Calculated properties

Crystal, Symmetry, System, Theory, Remark, Result
alpha-quartz SiO2, "P3221, No. 154", "interstitial potassium adjacent to silicon-site magnesium (K_i–Mg_Si), lowest-energy structure taken separately for each charge", DFT (r2SCAN), the supercell may bias an open shell's anisotropy; depends on the cell's size; not checked against measurements, "lowest principal value of the force dipole tensor at defect charge q = 0 (positive when it dilates the crystal) 4.8 eV; intermediate eigenvalue of the elastic dipole tensor in charge state 0 (positive for lattice expansion) 7.6 eV; highest principal component of the elastic dipole tensor, P_max (charge state 0, positive for expansion of the host) 19.1 eV"
HfO2, Pca21, "Sc on Hf's site next to Si on Hf's site, charge -2, spin 1/2, about C1 symmetry, nucleus: O with 1 Si at 1.68 Å and 2 Hf at 2.17 to 2.22 Å, 1.68 Å from the atom with the most spin", r²SCAN on HSE06 geometries, the electron may be partly the host's own, spin-up minus spin-down electron count in the atom's Voronoi cell 0.065 electrons
"thermal ALD of ScSi on Sc/Si-terminated ScSi(010) (axes c < a < b) from Sc(MeCp)3, then SiCl4, then H2", -, "doses: 10 Pa for 2 s then 100 Pa for 10 s then 100 Pa for 10 s, with 5 s purges", a mean-field microkinetic model on r²SCAN+rVV10//rev-vdW-DF2 (worse than guessing on published processes), "this model missed its lab check; the model has no silicide that is richer in Si; growth from the precursor alone may be false; the precursor already loosens a ligand as it lands; the model has no sink for the precursor's carbon, so any that stays limits growth; some by-products' volatility is assumed; saturation is unsure, as dense layers rebuild the surface; no growth of ScSi, with solid C favoured; that may be false, as this functional puts deposition too far uphill", net growth per cycle of scandium at a deposition temperature of 300 °C 0.017 atoms/nm²
*HCHO → *CH2 + *O on Rh(111) predosed with chlorine to 6.0 atoms nm⁻², -, 1.01 nm² surface supercell, rev-vdW-DF2, not checked against measurements, ΔrE for separately adsorbed species 0.15 eV
amorphous Ga-Zn oxide (Ga:Zn = 5:1), -, "O atom (bonded to 3 Ga at 1.84 to 1.93 Å) (the lower in coupling of 2 such), defect-free, quenched sample 3", LAK on r²SCAN geometries, such values missed their lab check; a learned potential made the glass, ¹⁷O quadrupole coupling constant (C_Q) 5.58 MHz
amorphous Ni36Al54N10 (a-Ni36Al54N10), -, "quenched from the melt, no thermal motion", r²SCAN + Kubo-Greenwood on PBEsol geometries, this method missed its lab check on glasses; a learned potential made the glass, zero-temperature resistivity 195 micro-ohm cm
a single Zn adatom at an A step (with a square microfacet) of Ru(0001), -, -, RPBE, -, "adsorption energy difference between the foot of the step and the terrace (step minus terrace, negative if the step is favored) -0.716 eV"
orthorhombic TiSi2, "Cmcm, No. 63", "silicon-site bismuth (Bi_Si), most favorable crystallographically distinct site", RPBE on r²SCAN geometries, not checked against measurements, solution energy of Bi relative to bulk Bi and bulk Si 2.93 eV